Calculated properties

| Crystal | Space group | System | Functional | Remark | Result |
|---|---|---|---|---|---|
| vitreous Zr$_{2}$Al$_{2}$O$_{7}$ | - | reaction Zr-O + HBr → Zr-Br + H-O of one molecule with one Zr-O bond, for one 2.11 Å Zr–O linkage taken as typical, its attacked Zr having 7 bonds to O and its outgoing O having 1 to Al and 2 to Zr, at 107° and 115° to the linkage | rev-vdW-DF2 on r2SCAN+rVV10 geometries | the same calculation in r2SCAN+rVV10 missed its lab check on reaction energies; a learned potential made the glass; other bonds change too; the search is unsure in glasses with a metal; the molecule falls apart with no barrier; the attacked bond doesn't fully break | ΔE$_{rxn}$ (vs. free molecule + empty glass, negative = favourable) 3.03 eV |
| diamond (C) | - | (Be$_{\mathrm{C}}$ + V$_{\mathrm{C}}$) complex, q = +1, S = 1/2, approximate Cs symmetry | r2SCAN on HSE06 geometries | may not be the lowest state of this charge | total spin-up minus spin-down population of the Be atoms 0.11 electrons; total spin-up minus spin-down population of the C atoms 0.89 electrons |
| reaction [CH3][N]1[SiH]2[N]([CH3])[C]12[CH3]* → [CH3][N]1[Si]2[N]([CH3])[C]12[CH3]* + H* on Ni(111) | - | - | r2SCAN+rVV10//rev-vdW-DF2 | the same calculation in rev-vdW-DF2 missed its lab check; it probably has a faster way to split | activation barrier relative to the adsorbed reactant 0.05 eV; apparent activation energy relative to the gas-phase reactant -3.85 eV |
| pristine am-Al$_{2}$O$_{3}$ surface | - | C atom (bonded to 3 H, and to Al of the surface) of intact adsorbed InMe3, surface coverage 0.90 nm⁻² | HSE06 ΔSCF on r2SCAN+rVV10 geometries | not checked against measurements; one small patch, and a learned potential made the glass; partly dissociated, with a bond stretched by over 18%; at best metastable, as a reacted form is lower | C 1s XPS chemical shift vs. gas-phase In(CH3)3 (C bonded to 3 H and In) -0.05 eV |
| the reaction Al(CH3)2Cl* + NiCl2* → Al(CH3)2Cl2* + NiCl* on Al-terminated NiAl(100) | - | - | harmonic transition-state theory on RPBE//rev-vdW-DF2 | only an estimate, as no saddle converged; further bonds break past the saddle | base-10 logarithm of the per-site forward rate constant in s⁻¹ at 200 °C and unit coverages 8.1; base-10 logarithm of the per-site forward rate constant in s⁻¹ at 300 °C and unit coverages 8.9; base-10 logarithm of the per-site forward rate constant in s⁻¹ at 400 °C and unit coverages 9.5; log₁₀(k_−1/s⁻¹), reverse step, per site with θ = 1 for each reacting adsorbate, T = 300 °C 9.1 |
| an As vacancy with added F near the interface of pseudomorphic In0.5Ga0.5As on InP(001) | - | 0.8 Å into the In0.5Ga0.5As from interface 1 | hybrid DFT (HSE06) | one site in one model; not checked against measurements | F binding energy (positive if bound) relative to interstitial F 8.2 Å into In$_{0.5}$Ga$_{0.5}$As, Fermi level at the In$_{0.5}$Ga$_{0.5}$As VBM 2.17 eV |
| ordered Hf$_{0.5}$Zr$_{0.5}$O$_{2}$ | No. 7 | (La$_{\mathrm{Zr}}$ + Y$_{\mathrm{Zr}}$) complex, polar orthorhombic phase, Hf and Zr in alternate (001) planes, charge -1, spin 1/2, about C1 symmetry, nucleus: O with 1 Zr at 2.12 Å, 2 Hf at 2.13 to 2.24 Å and 1 La at 2.44 Å, 4.64 Å from the atom with the most spin | r2SCAN on HSE06 geometries | this charge is never the stable one; in a test radical the isotropic part was over 25% off the all-electron value | isotropic hyperfine interaction with the oxygen-17 nucleus -5.02 MHz; ¹⁷O dipolar hyperfine coupling T (A∥ = a$_{iso}$ + 2T) -4.15 MHz |
| H on O's site in a stack of amorphous HfO2 between TiN(001) electrodes | - | 8.3 Å from the electrode's outer plane at interface 1, in the amorphous HfO2, at a site bonded to 3 Hf, 8.6×10¹³ per cm² | hybrid DFT (HSE06) | one site in one model | charge state q(E$_{F}$ = E$_{F}$,electrode) 1 e; number of electrons the electrode gains from the defect, from Bader analysis 0.44; nearest-neighbor distance of the H atom, to Hf 2.000 angstrom; Bader charge on H -0.58 e |
| substitutional F impurity at a lattice site 4.4 Å beneath the (10-11) surface of Ru | - | - | rev-vdW-DF2 | - | F z-coordinate relative to the top atoms of the clean slab (positive towards vacuum) -4.05 angstrom; off-center displacement of F 0.67 angstrom; distance from the fluorine atom to its nearest ruthenium neighbor 2.19 angstrom; QTAIM charge of F -0.67 e; largest shift in a host atom's position 0.10 angstrom |
| bond scission SiHCl$_{3}$* → SiHCl$_{2}$* + Cl* on Ru/Si-terminated CsCl-structure RuSi(110) bearing 2.1 coadsorbed trimethylenemethane per nm² | - | 0.97 nm² cell, tmm: trimethylenemethane | r2SCAN+rVV10//rev-vdW-DF2 | the same calculation in rev-vdW-DF2 missed its lab check on clean surfaces' barriers | E$_{TS}$ − E(separately adsorbed products) 1.94 eV; apparent activation energy relative to the gas-phase reactant 0.15 eV |
| monoclinic HfO$_{2}$ | - | (Sc$_{\mathrm{Hf}}$ + H$_{\mathrm{i}}$) complex, charge +1, spin 1/2, about C1 symmetry, nucleus: Hf with 7 O at 2.02 to 2.26 Å, 2.15 Å from the atom with the most spin | PBEsol on HSE06 geometries | - | ∫(ρ↑ − ρ↓) dV over the atom's Voronoi cell -0.009 electrons |
| Si$_{0.5}$Ge$_{0.5}$(100), with OH on each dimer's Si and H on its Ge, on alternate sides of the row | - | band of the umbrella of CH3 bonded to N (6 modes per cell) at the reacting site after the step O-H* + Hf(NMe2)4 → O-Hf(NMe2)3* + HNMe2, slab model with a cell area of 1.2 nm² | DFT-PBEsol | not checked against measurements; one random arrangement of the alloy; the product may have lower forms; rough, from few k-points | infrared intensity per cell, sum of the two in-plane polarizations 32 km/mol |
| wurtzite AlN | P63mc | Au on Al's site, net spin 2 μB at charge 0 and 1 μB at charge -1 | hybrid DFT (HSE06) | such barriers missed their lab check, and real ones can be far lower | nonradiative hole capture barrier in the Marcus approximation, charge state -1 before capture 0.95 eV |
| the aqueous equilibrium [GaBr(H2O)5]²⁺ + Br⁻ ⇌ [GaBr2(H2O)4]⁺ + H2O | - | - | DLPNO-CCSD(T)/CBS//B3LYP-D4 plus ωB97M-V/SMD solvation with no outer waters | the same calculation in ωB97M-V/SMD missed its lab check; the method's mean absolute error on like measurements is 9.5 log units | binding constant expressed as log10 K at 25 °C 8.3 |
| protonolysis reaction ZrF4(g) + HBr(g) → ZrBrF3(g) + HF(g) | - | - | transition-state theory with Eckart tunneling on ωB97M-V//ωB97X-D3(BJ) | this method missed its lab check on rates | decadic logarithm of the reaction rate constant in cm³ per molecule per second at 100 °C in the high-pressure limit -15.6; decadic logarithm of the reaction rate constant in cm³ per molecule per second at 200 °C in the high-pressure limit -15.0; decadic logarithm of the reaction rate constant in cm³ per molecule per second at 300 °C in the high-pressure limit -14.5; decadic logarithm of the reaction rate constant in cm³ per molecule per second at 400 °C in the high-pressure limit -14.2 |
| near-interface O interstitial at HfO$_{2}$ on GaN(0001) | - | 0.3 Å into the GaN from interface 1, the Ga face, (0001), of GaN against HfO2, bonded to 1 Ga + 1 N at charge 0, bonded to 1 Ga + 2 Hf at charge -2, Fermi level at the VBM of GaN, against O2 molecules | hybrid DFT (HSE06) | one site in one model; the defect moves or rebonds away from this site; its depth differs with its charge; not checked against measurements | ΔE$_{f}$, charge state -1 2.44 eV; ΔE$_{f}$, charge state -2 2.97 eV |
| vacant Si site near the interface between a pseudomorphic Si$_{0.5}$Ge$_{0.5}$ layer and its Si(001) substrate | - | 3.4 Å on the silicon side of interface no. 1 | hybrid DFT (HSE06) | one site in one model; shallow levels aren't counted; the defect moves or rebonds away from this site | equilibrium trap charge state with the Fermi level at E$_{v}$ of Si$_{0.5}$Ge$_{0.5}$ 0.00 e; most stable defect charge when the Fermi energy is at the bottom of the Si$_{0.5}$Ge$_{0.5}$ conduction band -2 e |
| H-decorated V_N near the interface between Si$_{3}$N$_{4}$ and the polar GaN surfaces | - | interface 1 (Si$_{3}$N$_{4}$ on Ga-polar GaN(0001)), 3.9 Å into the GaN | HISS | one site in one model; a metastable level in HSE06; the passivant doesn't stay bonded at the defect; the same calculation in HSE06 missed its lab check | +2/+1 CTL relative to the GaN VBM 2.83 eV |
| reaction [Sc(C$_{2}$O$_{4}$)(H$_{2}$O)$_{5}$]⁺ + C$_{2}$O$_{4}$²⁻ ⇌ [Sc(C$_{2}$O$_{4}$)$_{2}$(H$_{2}$O)$_{3}$]⁻ + 2 H$_{2}$O in aqueous solution | - | ligand, in any protonation state: oxalate | ωB97M-V/C-PCM//B3LYP-D4 with no outer waters | the same calculation in ωB97M-V/SMD missed its lab check | binding constant expressed as log10 K at 25 °C 24.1 |
| a-In-Ga-Zn-O (In:Ga:Zn = 2:3:1) containing an H_i defect | - | 174-atom cell, configuration 3 | HSE06 + transition-state theory with r2SCAN prefactors | a learned potential made the glass; the activation energy is too high, to judge by measurements | log₁₀(D / cm² s⁻¹) in charge state +1 at 100 °C -16.4 |
| La- and V-codoped o-HfO$_{2}$ (Pca2₁), La at 6.25% and V at 6.25% of the cation sublattice | - | zero stress, single Hf$_{28}$La$_{2}$V$_{2}$O$_{64}$ SQS, lowest-energy unconstrained switching path found, 32 f.u. reversed | r2SCAN+rVV10 | - | average volume per cation in the transition-state structure 34.16 Å^3; calculated E$_{g}$ (at the transition state) 2.40 eV |
| fluorine interstitial close to the amorphous HfO$_{2}$/amorphous InGaZn$_{4}$O$_{7}$ interface | - | 4.6 Å inside a-HfO$_{2}$ from interface 1, Hf coordination number 2 (q = +1) and 3 (q = -1) | HISS | one site in one model; includes a wider rearrangement of the stack; involves a charge at which the stack's own anions bond to each other; its depth differs with its charge; the same calculation in HSE06 missed its lab check | effective correlation energy U (negative for negative-U behavior), charge state 0 -0.36 eV |
| one Co ad-atom on Co(0001), θ_O = 1/4 | - | - | RPBE | the added element's arrangement is assumed | minimum adatom–O distance in the ground-state adsorption geometry 1.86 angstrom; vertical distance above the outermost atom of the clean surface, at the minimum-energy site 0.58 angstrom; Bader charge at the lowest-energy site 0.69 e; adatom local spin magnetic moment, magnitude, by Hirshfeld analysis at the energetically most favorable site 1.98 μB |
| Hf | No. 194 | Si diffusion by exchange with a vacancy, replacing hafnium, with a hafnium-site vacancy as its partner | DFT (r2SCAN) | - | magnetic moment of the silicon atom in the minimum-energy configuration 0 μB; relaxation volume Ω$_{rel}$ of the lowest-energy state -20.0 Å^3; shortest Si–Hf interatomic distance in the most stable configuration 2.97 angstrom |
| a-InGaZnO (In:Ga:Zn = 1:3:2) | - | Ga atom (bonded to 5 O and 1 H; to 5 O without the defect; 2.15 Å from the defect) at an O vacancy holding two H (charge +2; as one H on metal and a hydroxyl; the missing O was bonded to 1 Ga and 3 Zn; nearest metals Zn at 1.8 Å, Zn at 1.9 Å, Ga at 2.2 Å, Zn at 2.9 Å and Ga at 3.3 Å) | DFT (r2SCAN) | not checked against measurements; a learned potential made the glass; without the cell's charged background, about 0.2 eV higher per unit of positive charge; with the core hole its sign may differ | Ga 1s binding energy shift without final-state effects, relative to the Ga average in the defect-free film 0.21 eV; Ga 1s BE shift (initial state only, same atom, defective minus pristine) 0.42 eV |
| amorphous In-Ga-Zn oxide (In:Ga:Zn = 1:2:1) | - | O atom (bonded to 1 In and 2 Ga; 2.59 Å from the defect) at an O vacancy with one H 3.9 Å away (charge -1; as H on metal; the missing O was bonded to 2 Ga and 1 Zn; the metals nearest to the vacant site are Ga at 1.3 Å, Ga at 2.1 Å, In at 2.1 Å, Ga at 3.3 Å and Ga at 3.4 Å) | DFT (r2SCAN) | not checked against measurements; a learned potential made the glass; metals trap two of the electrons, and in HSE06 such forms are almost never as stable as charge +1; without the cell's charged background, about 0.2 eV higher per unit of positive charge; with the core hole its sign may differ | O 1s binding energy shift without final-state effects, relative to the O average in the defect-free film -0.02 eV; O 1s BE shift (initial state only, same atom, defective minus pristine) 0.07 eV |
| wurtzite GaN | No. 186 | (Be$_{\mathrm{Ga}}$ + Fe$_{\mathrm{Ga}}$) complex, charge 0, spin 3, about C1 symmetry, nucleus: Ga with 4 N at 1.93 to 1.95 Å, 5.52 Å from the atom with the most spin | DD-PBE0 on HSE06 geometries | a state with opposed spins is lower; not HSE06's ground state | C$_{Q}$(⁶⁹Ga) 14.1 MHz; ∫(ρ↑ − ρ↓) dV over the atom's Voronoi cell -0.005 electrons |
| monoclinic HfO2(010) between Mo(110) electrodes with 5.6 more O per nm² | - | added N atom (bonded to 2 Mo at 1.90 to 2.54 Å and 2 Hf at 2.09 to 2.16 Å; 1.7 Å into the monoclinic HfO2(010) from the electrode's outer plane) at N on O's site (1.7 Å into the monoclinic HfO2(010) from the electrode's outer plane) in a stack | DFT (r2SCAN) | one small model of the interface | nitrogen net charge from Bader partitioning of the ground-state density -1.52 e; increase in electron population on the core-hole atom from states within about 1 eV of the Fermi energy -0.02 |
| (110) face of bare tantalum | - | ordered monolayer of the phosphonic acid C11H26NO3P (R-PO(OH)2 → RPO3H* + ½ H2, R = 11-aminoundecyl), surface density 4.35 molecules per nm², 1 in each cell | rev-vdW-DF2 | this kind of calculation missed its lab check; such tilts were far too large | cant angle of the chains from the surface normal 37 ° |
| bixbyite In2O3 | Ia-3 | Ir on In's site, on the In site with 6 O neighbours at a mean 2.18 Å, net spin 1 μB at charge +1 and 0 μB at charge 0 | DD-r2SCAN | the carrier changes its orbital on the way; the host also self-traps holes; such barriers missed their lab check, and real ones can be far lower | nonradiative hole capture barrier in the Marcus approximation, charge state 0 before capture 1.15 eV |
| ScAl7N8 | Cm | interstitial W, an ordered alloy | hybrid DFT (HSE06) | a lower state may be missing; spin-orbit coupling matters here, and is left out; less sure for a partly filled d or f shell; the host's gap may be too narrow; this method missed its lab check | transition level (2−/0) above E$_{v}$ 4.77 eV; transition level (2−/0) below E$_{c}$ 0.58 eV |
| aqueous oxidation of the Ge-H bond of GeH(SiH$_{3}$)$_{2}$-H (a SiGe cluster model) by H$_{2}$O$_{2}$ with F⁻ | - | 3 additional explicit water molecules, 1 M preassociated etchant, single-step oxidation | PBE0-D3(BJ)/SMD//B3LYP-D4 | this method missed its lab check; B3LYP-D4 and ωB97M-V disagree, so the saddle may be misplaced; ωB97M-V's barriers for Ge and SiGe are far above those from measured etch rates | maximum Gibbs energy rise from the reactants or any minimum to a later transition state at 25 °C 131.0 kJ/mol; log10 of the per-bond transition state theory rate in s⁻¹ at 25 °C with 1 M preformed etchant complex -10.2 |